| formula | symmetry | system | method | remark | result |
|---|---|---|---|---|---|
| dissociation of adsorbed N₂O into adsorbed NO and N on Cl-precovered Ir(111) (7.8 Cl atoms per nm²) | - | cell cross-section 1.03 nm^2 | RPBE//rev-vdW-DF2 | not checked against measurements; the layer rearranges into a higher form than its reference, and a lower one may exist; the search may have missed a lower arrangement of the layer | surface reaction energy ΔE, each adsorbate in its own cell 0.55 eV |
| breaking of the Si–C bond in Si(OH)₃-CH₂SiH₃ (model cluster for SiC or SiCO) by aqueous HF | - | reactants plus 6 explicit H2O, etchant conc. 1 M, dissociative mechanism | r²SCAN-D4/SMD//B3LYP-D4 | this method missed its lab check | complexation free energy at 25 °C (reactant complex minus separated reactants) 6.8 kJ/mol; Gibbs free energy change from the isolated reactants to the first transition state, which involves hydrogen transfer, at 25 °C 134.6 kJ/mol; free energy of INT1 (bond still intact) relative to isolated reactants at 25 °C 126.8 kJ/mol; ΔG(25 °C) for separated reactants → TS2 (2 H transfers accompanying Si–C cleavage) 137.6 kJ/mol; G(INT2) − G(separated reactants) at 25 °C (bond cleaved, no new bond in its place) 111.7 kJ/mol; ΔGPC relative to isolated reactants (T = 25 °C) -86.9 kJ/mol |
| hydroxylated m-HfO₂(001) slab with 7.6 bridge-bonded OH per nm² of surface | - | Hf atom (bonded to 4 Cl, and to 3 O of the surface) of intact adsorbed HfCl4, adsorbed at an areal density of 0.95/nm² | HSE06 ΔSCF on r²SCAN+rVV10 geometries | its lab check passed, but had no case like this; partly dissociated, with a bond stretched by over 18%; less sure for a transition metal in a compound | Hf 4f7/2 BE shift from the substrate signal 0.61 eV |
| surface of amorphous InGaZnO₄, initially clean, with HBr adsorbed at an areal density of 7.7 nm⁻² | - | removal of one surface atom as ZnBr2(g), 1.16 nm^2 surface supercell | HSE06//r²SCAN+rVV10 | not checked against measurements; a rebuilt layer, which a real surface needn't reach; an upper bound; one patch of a glass that a learned potential made | minimum removal energy over the sites sampled, any ligands coming from the surface 1.01 eV |
| Hf(CH3O)(MeCp) adsorbed on Si-terminated HfSi(210) (axes b < c < a) | - | - | rev-vdW-DF2 | - | nearest surface Si distance from adsorbate Hf 2.59 Å; nearest-neighbor distance from adsorbate Hf to surface Hf 3.11 Å; nearest surface Hf distance from adsorbate O 2.18 Å; longest hafnium-carbon bond length in the adsorbate 2.52 Å; maximum C-C bond length within the adsorbate 1.50 Å; r(Hf–O) within the adsorbate 2.06 Å |
| W | Pm-3n | interstitial Cl, most stable site, Cl next to 5 W, Cl taken from HCl with release of H2 | r²SCAN | not checked against measurements | dissolution energy neglecting zero-point vibrations 7.31 eV; heat of solution with zero-point correction 7.35 eV |
| Ni(CH₂CHCH₂)₂/Si-terminated NiSi₂(111) with an I precoverage of 5.2 nm⁻² | - | cell cross-section 1.15 nm^2 | r²SCAN+rVV10//rev-vdW-DF2 | the same calculation in rev-vdW-DF2 missed its lab check on clean surfaces | adsorption energy E_ads (negative = bound) -2.07 eV; coverage-induced change in adsorption energy from the clean surface (positive if weaker) 1.11 eV |
| clean Ta(110) | - | Cl atom (in BCl2; bonded to B) of the adsorbed product of the step BCl3 → BCl2* + Cl*, adsorbed at an areal density of 0.81/nm² | PBEsol ΔSCF on r²SCAN+rVV10 geometries | its lab check passed, but had no case like this; the product may have lower forms | EB(Cl 2p3/2) (EF = 0, calibrated to one experimental line) 199.11 eV |
| AlN (aluminum nitride) | - | V_{N}–Be_{Al} pair, M_tot = 0 μ_B at q = +2, M_tot = 1 μ_B at q = +1 | HISS | such barriers missed their lab check, and real ones can be far lower | Marcus barrier for electron capture in charge state +2 1.77 eV; classical h⁺ capture barrier (CCD curve crossing, q_initial = +1) 0.11 eV; nonradiative hole capture barrier in the Marcus approximation, charge state +1 before capture 0.09 eV |
| In-Ga-O in the amorphous phase (In:Ga at. ratio 2:1) | - | O atom (bonded to 3 In and 1 Ga; 2.77 Å from the defect) at interstitial H (charge -1; as H on metal; nearest metals In at 1.7 Å, In at 2.7 Å, In at 2.9 Å, In at 3.3 Å and In at 3.4 Å) | LAK on r²SCAN geometries | such values missed their lab check; a learned potential made the glass; usually not the lowest form at this charge; includes a lasting rearrangement of the glass | ¹⁷O quadrupolar coupling constant C_Q 2.34 MHz |
| missing nitrogen atom with 2 added hydrogen atoms near the Si(001)/Si₃N₄ interface | - | 3.7 Å into the a-Si₃N₄ from interface 1 | TASK | one site in one model; one charge is only metastable; the glass itself may hold the carrier; the defect moves or rebonds away from this site; the same calculation in HSE06 missed its lab check | (0/-1) charge transition level above the Si VBM -0.63 eV |
| 4H-SiC | P63mc | Be on Si's site next to interstitial F, 4H polytype, charge -1, C1 symmetry, atom: the defect's Be, with 1 F and 3 C as neighbours | r²SCAN | - | Einstein wavenumber ν̃_E in the stiffest direction with the remaining atoms held fixed 760 1/cm; ν̃_E (intermediate-stiffness axis, all other atoms fixed) 602 1/cm; Einstein wavenumber along the softest principal axis (all other atoms fixed) 541 1/cm |
| gaseous Ni(O2CH)2 | - | name: bis(formato)nickel | CCSD(T)//ωB97X-D3(BJ) | not checked against measurements | anion VDE 2.42 eV |
| bond cleavage in adsorbed CH₃CH₂CH₂CH₂ yielding CH₃CH₂CH₂CH* + H* on the Mo/Si termination of tetragonal MoSi₂(110) | - | - | r²SCAN+rVV10//rev-vdW-DF2 | the same calculation in rev-vdW-DF2 missed its lab check | forward activation barrier from the adsorbed reactant 0.67 eV |
| InAl₃P₄ | P-43m | Ni_{In} defect, ordered alloy | DD-RSH-CAM | less sure for a partly filled d or f shell; this method missed its lab check | acceptor ionization energy (0/-1) 0.30 eV; acceptor level (0/-1) below Ec 2.25 eV |
| Si (silicon) | - | Sn_{Si}–In_{Si} pair, M_tot = 1 μ_B at q = 0, M_tot = 0 μ_B at q = -1 | r²SCAN | the pair isn't bound at some charges; such values missed their lab check | reorganization energy in charge state 0, from the optimized geometry of charge state -1 0.06 eV; HR factor, q = 0, starting at the q = -1 geometry 2.9; ħΩ (charge 0, 0/-1 configuration coordinate) 22 meV; reorganization energy in charge state -1, from the optimized geometry of charge state 0 0.11 eV; HR factor, q = -1, starting at the q = 0 geometry 4.6; ħΩ (charge -1, 0/-1 configuration coordinate) 25 meV |
| rutile germanium dioxide | P4₂/mnm | Cu_{Ge} defect, charge -2, spin 1/2, about C2h symmetry, nucleus: O with 2 Ge at 1.80 to 1.81 Å and 1 Cu at 2.00 Å, 2.0 Å from the atom with the most spin, mean of 2 alike | PBEsol on HSE06 geometries | the sign means little, as η is near 1 | ¹⁷O quadrupole coupling constant -6.57 MHz |
| amorphous Ga-Zn oxide (Ga:Zn = 1:5) | - | hydroxyl's H at interstitial H (charge -1; with two electrons trapped on metals) | r²SCAN | such values missed their lab check, which had only other elements; a learned potential made the glass; some sites may ionize in a larger cell; most sites include a lasting rearrangement of the glass; most sites are probably less stable than at charge +1 | average absolute quadrupolar coupling constant C_Q of H-2, 20 sites with its O bonded to 3 Zn 0.243 MHz |
| clean Pt(111) | - | ordered monolayer of the sulfonic acid C6H6O3S (R-SO3H → RSO3* + ½ H2, R = phenyl) | optB88-vdW on rev-vdW-DF2 geometries | this kind of calculation missed its lab check; at one density or more, includes a rearrangement of the surface | most stable coverage by energy per molecule (among 3.75, 4.28 and 5) 5.00 molecules/nm² |
| gas-phase protolysis Ni(CH2CHCH2)Cp + (CH3)3CNH2 → Ni((CH3)3CNH)Cp + CH3CHCH2 | - | - | transition-state theory with Eckart tunneling on ωB97M-V//ωB97X-D3(BJ) | this method missed its lab check on rates; needs a change of spin, so may be far slower | decadic logarithm of the limiting high-pressure reaction probability per collision for the S = 1 pathway at 100 °C -17.3; decadic logarithm of the limiting high-pressure reaction probability per collision for the S = 1 pathway at 200 °C -14.9; decadic logarithm of the limiting high-pressure reaction probability per collision for the S = 1 pathway at 300 °C -13.3; decadic logarithm of the limiting high-pressure reaction probability per collision for the S = 1 pathway at 400 °C -12.1 |
| adsorbed CH₃C on the Al/Ru-terminated (110) surface of RuAl | - | cell cross-section 1.01 nm^2 | RPBE//rev-vdW-DF2 | not checked against measurements; a forced packing, past saturation | integral formation energy per adsorbate at 11.8 nm⁻², CH₄(g)/H₂(g) references 3.40 eV |
| β-silicon nitride | - | Si_{N}–Mg_{Si} pair, N sublattice position coordinated by 3 Si atoms, mean separation 1.73 Å, total spin magnetization 1 μB (charge state 0), 0 μB (charge state -1), metastable state of the 0 defect | r²SCAN | it has rearranged away from the named sites; such barriers missed their lab check, and real ones can be far lower | classical barrier to electron trapping by the defect in charge state 0, from configuration-coordinate curves 0.39 eV; Marcus barrier for electron capture in charge state 0 0.24 eV; classical h⁺ capture barrier (CCD curve crossing, q_initial = -1) 1.63 eV; nonradiative hole capture barrier in the Marcus approximation, charge state -1 before capture 0.99 eV |
| In-Ga-O in the amorphous phase (In:Ga at. ratio 1:5) | - | O atom (neighbours Ga at 1.81 Å (which has 4 O), Ga at 1.84 Å (4 O), In at 2.25 Å (6 O)), quenched structure 8, no defects | LAK ΔSCF on r²SCAN geometries | not checked against measurements; a learned potential made the glass | O 1s BE shift vs. mean O BE of the defect-free film 0.02 eV |
| am-Ga₂O₃ | - | Ga atom (neighbours O at 1.80, 1.82, 1.85 and 1.92 Å; nearest metal Ga at 2.93 Å; 2.25 Å from the defect) at an O vacancy with one H 2.1 Å away (charge 0; as H on metal; the missing O was bonded to 3 Ga; the metals nearest to the vacant site are Ga at 1.1 Å, Ga at 1.8 Å, Ga at 3.0 Å, Ga at 3.5 Å and Ga at 3.7 Å) | r²SCAN | not checked against measurements; a learned potential made the glass; this method's Ga and In couplings were 30 to 70% too small in two measured radicals; the isotropic part lacks core polarization; this form is never the stable one in HSE06 | ⁶⁹Ga isotropic HFC constant -24.4 MHz; smallest-magnitude principal value of the ⁶⁹Ga hyperfine tensor -21.4 MHz; principal value of A(⁶⁹Ga) with the second-largest magnitude -25.7 MHz; principal ⁶⁹Ga hyperfine coupling constant of largest magnitude -26.2 MHz |